Computed values

The Si vacancy adjacent to a Hf substitutional on Si in alpha-quartz silicon(IV) oxide (defect charge of 0) was studied in r²SCAN, where its net Bader charge of one oxygen atom located 1.1 Å from the centre of the defect equals -0.14 e, its net Bader charge of one oxygen atom located 1.6 Å from the centre of the defect equals -0.77 e, its net Bader charge of one oxygen atom located 1.8 Å from the centre of the defect equals -0.73 e, its net Bader charge of one oxygen atom located 1.9 Å from the centre of the defect equals -1.48 e, its net Bader charge of one oxygen atom located 2.9 Å from the centre of the defect equals -1.49 e and its avg. Bader charge (2 O sites, 3.1 Å from defect center) equals -1.42 e. Sn substituting for Zn, with H added, near the a-Al₂O₃/a-InGaZn₄O₇ interface (at a depth of 6.8 Å in amorphous InGaZn₄O₇ from interface 1) was studied in HISS (remark: one site in one model; shallow levels aren't counted), where its stable defect charge at EF − EV = 0, with EV that of a-InGaZn₄O₇ equals 3 e and its stable charge state with the Fermi level at the conduction band minimum of a-InGaZn₄O₇ equals 1 e. Within transition-state theory on optB88-vdW//r²SCAN+rVV10, the reaction Ru(EtCp)2 → Ru(EtCp)* + EtCp* (Ru(EtCp)2 = bis(ethylcyclopentadienyl)ruthenium) at a full inhibitor layer of trichloro(propyl)silane (bound by Si(nPr)Cl3 → SiC3H7Cl2* + Cl*; 2.0 per nm²) on bare Cu(111) (1.48 nm² cell, gas at 10 Pa) (remark: not checked against measurements; a surface atom is drawn up, over an unknown barrier; from a constrained structure, not a true saddle; the inhibitors move aside, over an unknown barrier; with estimated vibrations) is found to have a log10 of the forward rate constant from the adsorbed state (s⁻¹) at 250 °C of -7.4. Within RPBE on rescaled r²SCAN geometries, tetragonal dimolybdenum nitride (I4₁/amd) (remark: not checked against measurements) is found to have a bulk ballistic G/A along [110] (T = 300 K) of 0.903 ×10¹⁵ S/m². Within RPBE-D3//r²SCAN+rVV10, B₂H₆ on β-Si₃N₄(0001) with surface coverages of 6.0 OH/nm² and 6.0 NH/nm² (molecular adsorption, coverage 0.67 nm⁻²) (remark: not checked against measurements; the surface is metastable, as it has a lower form) is found to have an adsorption energy, defined as E(adsorbate/surface) − E(surface) − E(free adsorbate) of -0.28 eV. Within LAK on r²SCAN geometries, an O atom (bonded to 1 Ga and 2 Zn; 2.66 Å from the defect) at interstitial H (charge -1; as a hydroxyl; nearest metals Zn at 2.5 Å, Ga at 2.5 Å, In at 2.6 Å, Zn at 2.6 Å and Zn at 2.9 Å) in amorphous In-Ga-Zn oxide (In:Ga:Zn = 1:3:6) (remark: such values missed their lab check; a learned potential made the glass; metals trap two of the electrons, and in HSE06 such forms are almost never as stable as charge +1; includes a lasting rearrangement of the glass) is found to have a ¹⁷O quadrupolar coupling constant C_Q of 4.18 MHz. A Pd substitutional on W in 2H-tungsten(IV) sulfide was studied in DD-RSH-CAM, where its nearest-neighbour Pd–S distance, charge state 0 equals 2.31 Å, its off-center displacement of Pd (charge state 0) equals 0.53 Å, its nearest-neighbour Pd–S distance, charge state -1 equals 2.30 Å, its off-center displacement of Pd (charge state -1) equals 0.56 Å, its nearest-neighbour Pd–S distance, charge state -2 equals 2.30 Å and its off-center displacement of Pd (charge state -2) equals 0.59 Å. Within scalar-relativistic r²SCAN, the silicon–titanium neutral-atom pair in isolation (most stable electronic state found) is found to have an energy spacing of the two most stable electronic configurations identified at an interatomic distance of 0.9 Å of 0.24 eV, an energy spacing of the two most stable electronic configurations identified at an interatomic distance of 1 Å of 0.13 eV, an energy spacing of the two most stable electronic configurations identified at an interatomic distance of 1.1 Å of 0.56 eV, an energy spacing of the two most stable electronic configurations identified at an interatomic distance of 1.2 Å of 0.37 eV, an energy spacing of the two most stable electronic configurations identified at an interatomic distance of 1.3 Å of 0.26 eV and an energy spacing of the two most stable electronic configurations identified at an interatomic distance of 1.4 Å of 0.17 eV. Within r²SCAN-D4/SMD//B3LYP-D4, aqueous Ge–N bond cleavage by H2O in Ge(OH)₃-NH₂ (oxidized Ge nitride surface cluster) (in neat water with 3 additional explicit waters, associative route) (remark: this method missed its lab check) is found to have a relative Gibbs energy of the pre-reactive complex (25 °C, separated reactants as zero) of 1.6 kJ/mol, a first transition-state Gibbs energy referenced to infinitely separated reactants (germanium–oxygen bond formation and 2 hydrogen transfers, 25 °C) of 21.6 kJ/mol, a G(adduct intermediate) − G(separated reactants) at 25 °C of -25.6 kJ/mol, a Gibbs energy of the Ge–N cleavage transition state (TS2) at 25 °C measured from the reactants at infinite separation of -1.9 kJ/mol and a G(product complex) − G(separated reactants) at 25 °C of -25.1 kJ/mol. Within ωB97M-V//ωB97X-D3(BJ), the SiI⁻ + Cl dissociation channel of electron attachment to an isolated SiClI molecule (remark: not checked against measurements) is found to have a minimum energy thermochemically required for the reaction at 0 K of 2.98 eV. A C atom (bonded to H, 2 C and Hf; one of 5 alike) of intact adsorbed HfCp(NMe2)3 on bare Mo(110) slab (areal coverage of 0.89 per square nanometer) was studied in PBEsol ΔSCF on r²SCAN+rVV10 geometries (remark: not checked against measurements; the hole is probably overscreened in this small cell; a charge-transfer final state, so the main line may lie higher), where its core-level C 1s binding-energy shift (relative to C bonded to H, 2 C and Hf in gaseous HfCp(NMe2)3, after adding the adsorbate-free surface's work function) equals 0.05 eV. the gas-phase reaction Ti(NMe2)3(OtBu) → Ti(NMe2)3(OH) + Me2C=CH2 was studied in ωB97M-V, where its absolute value of the TS imaginary frequency equals 1206 cm⁻¹, its RTS(C-H) for bond breaking equals 1.216 Å, its RTS(O-C) for bond breaking equals 2.313 Å and its O···H separation in the TS structure for the nascent bond equals 1.525 Å. Within PBEsol, the band of the antisymmetric Hf-N stretch of N bonded to two C and Hf (mixed with the rock of CH3 bonded to N; skeletal bend at N bonded to two C and Hf; one mode per cell) at the reacting site after the step O-H* + Hf(NEtMe)4 → O-Hf(NEtMe)3* + HNEtMe on Ge(100)-(2×1):H,OH (one of each per dimer, OH at the same end of every dimer in a row) (supercell cross-section 1.3 nm²) (remark: the product may have lower forms) is found to have a band position (harmonic approximation) of 497 cm⁻¹. A S substitutional on O in baddeleyite-type hafnium(IV) oxide (charge +2, on the O site with 3 Hf at 2.04 to 2.14 Å, atom: O with 1 S at 1.72 Å and 3 Hf at 2.15 to 2.27 Å, 1.7 Å from the defect) was studied in r²SCAN ΔSCF (remark: such values missed their lab check), where its ΔEB(O 1s) relative to the same site in the perfect lattice equals 2.55 eV, its ΔEB(O 1s) relative to the perfect-crystal O site average equals 2.30 eV, its O 1s BE shift due to initial-state effects, relative to the same lattice site in the pristine bulk equals 2.74 eV and its final-state contribution to the O 1s core-level shift relative to the same site in the perfect crystal equals -0.19 eV. Within LDA + Kubo-Greenwood on PBEsol geometries, random substitution of nickel by aluminum in cubic nickel monoaluminide (Pm-3m) (Ni-site fraction 12%, overall site fraction 6.1/100, no phonons, direction-averaged) (remark: not checked against measurements) is found to have a residual electrical resistivity of 13.5 μΩ cm and a specific residual resistivity of the defects ρ0/c of 2.2 μΩ cm per % of sites. Within PBEsol on r²SCAN+rVV10 geometries, a substrate-free ZrO₂ film 5 cation layers thick, cut parallel to the (101) plane of the tetragonal P42/nmc crystal (indices for (a, b, c) = (3.6, 3.6, 5.2) Å, 6 H₂O(ads) per 45 Å² on each side) (remark: not checked against measurements) is found to have an energy with respect to the bulk monoclinic (P21/c) phase and isolated H₂O at 0 K of -178.2 meV per cation and an energy of the uncleaved crystal above the bulk monoclinic phase (space group P21/c) of 78.7 meV per cation.